Zr6FeBi2 in P31m was studied in HISS, where its electronic DOS in a window of about ±0.4 eV centered on the Fermi energy equals 0.576 states/eV per atom. Within HSEsol, a V_Ni^{0} center in AlNiTi2 in P4/mmm, no. 123 (cell size N_atoms = 32) is found to have an electronic DOS in a window of about ±0.4 eV centered on the Fermi energy of 0.761 states/eV per atom. A neutral Cu-on-In antisite in InCu3O2 in Pccm (24-atom cell) was studied in vdW-DF, where its electronic DOS in a window of about ±0.4 eV centered on the Fermi energy equals 0.160 states/eV per atom. An O_N center (site 1 of 3) in Al5BN3As3 in P3m1, no. 156 (1 in every 12 substituted) was studied in HSE12, where its electronic DOS in a window of about ±0.4 eV centered on the Fermi energy equals 0.066 states/eV per atom. Zn4Ag2Cu2Li in Immm, no. 71 was studied in r²SCAN, where its electronic DOS in a window of about ±0.4 eV centered on the Fermi energy equals 0.252 states/eV per atom and its formation energy referenced to the I4/mmm phases of LiAg4Zn4 and LiCu4Zn4 equals 28.89 meV per atom. Within HISS, a neutral Zr vacancy (site 1 of 2) in Zr2O in P312 (36-atom cell) is found to have an electronic DOS in a window of about ±0.4 eV centered on the Fermi energy of 0.277 states/eV per atom. A Br_Se center (site 1 of 4) in 4H(a)-TaSe2 (1 in every 24 substituted) was studied in optB88-vdW, where its electronic DOS in a window of about ±0.4 eV centered on the Fermi energy equals 0.644 states/eV per atom. A V_C^{0} center in Sc8C3N in R-3m, no. 166 (cell size N_atoms = 24) was studied in HSE03, where its electronic DOS in a window of about ±0.4 eV centered on the Fermi energy equals 0.556 states/eV per atom. Sn2S3Te in Pm was studied in rev-vdW-DF2, where its electronic DOS in a window of about ±0.4 eV centered on the Fermi energy equals 0.186 states/eV per atom. A V_Y^{0} center (4-fold site) in InY4S2 in P2_1/m, no. 11 (cell size N_atoms = 28) was studied in HSE06, where its electronic DOS in a window of about ±0.4 eV centered on the Fermi energy equals 0.466 states/eV per atom. Within HSE06, a Sb_W center (site 1 of 2) in W3NbSe8 in Imm2, no. 44 (1 in every 6 substituted) is found to have an electronic DOS in a window of about ±0.4 eV centered on the Fermi energy of 0.135 states/eV per atom. W3MoCu2Al10 in P4/mmm was studied in r²SCAN, where its electronic DOS in a window of about ±0.4 eV centered on the Fermi energy equals 0.127 states/eV per atom.